First-principles data

Within hybrid DFT (HSE06), Cd on Ga's site next to Fe on Ga's site in wurtzite GaN in P63mc (charge 0, spin 2, about C1 symmetry, nucleus: Ga with 4 N at 1.93 to 1.96 Å, 3.23 Å from the atom with the most spin) (remark: the isotropic part lacks core polarization) is found to have a ⁶⁹Ga isotropic hyperfine coupling of 22.8 MHz and a b(⁶⁹Ga) (axial hf term, A∥ = a + 2b) of 1.89 MHz.